DFT results

r2SCAN predicts that Hf2Pt in I4/mmm has a volume per atom of 19 Å³ per atom.

a relaxation time of 10 fs in r²SCAN predicts that Na3Cu3P2 in R-3m (temperature: 300, doping: 20) has a (S²σ)_max for electron doping (CRTA, τ = 10 fs, T = 300 K) of 16.8 μW/(cm K²) and a (S²σ)_max for hole doping (CRTA, τ = 10 fs, T = 300 K) of 9.8 μW/(cm K²).

r2SCAN predicts that Ti2Ir2ZnSn2 in I-42d has a volume per atom of 17 Å³ per atom.

r2SCAN gives ThCoH8 in Fm-3m a volume per atom of 6 Å³ per atom.

HSE06 gives bromine monochloride in Cmcm a calculated minimum direct band gap of 3.10 eV.

r2SCAN gives Ti7C in P-3m1 a D_calc of 4.53 g/cm^3, a cohesive energy of 5.28 eV atom⁻¹ and a density of states at the Fermi level of 0.952 per eV per atom.

r²SCAN+rVV10 predicts that RaBiO2Br in I41/amd has a magnetic moment of 0.0 μ_B/atom.

linear response in PBEsol gives NaCaAg2Te4 in I4mm an electron-phonon coupling constant λ of 0.36.

r2SCAN predicts that NiHg2In2 in Pn-3m has a D_calc of 10.20 g/cm^3, an energy relative to the most stable decomposition products of 72 meV per atom, a cohesive energy of 2.12 eV atom⁻¹ and a density of states at the Fermi level of 0.64 per eV per atom.

r2SCAN gives V2ReTc in Fm-3m a ρ(300 K) of 8 μΩ-cm.

PBEsol, from the optical spectrum gives LiNiSn in R-3m (wavelength: 633, thickness: 10) a Drude plasma frequency of 4.83 eV.

r²SCAN+rVV10 gives In4Sn in P-421c a D_calc of 7.13 g/cm^3, a cohesive energy of 2.76 eV atom⁻¹ and a density of states at the Fermi level of 0.478 per eV per atom.